Simulation summary

r²SCAN run on La2Pt3GaSi4 [P-4m2, no. 115] finished: V/N = 18.4 Å³ per atom